- Y3ScO6 in R-3, ε_[11-20] = -1%, uniaxial: PBEsol lowest q = 0 optical phonon frequency ν_opt (minus sign if imaginary) 105.2 cm-1, direction-averaged optical dielectric constant 4.195, static refractive index n(0) averaged over directions 2.048
- ScInSb2S6 in R3m, +3% biaxial strain in the (0001) plane, other dimensions held: LDA calculated band-gap energy 0.50 eV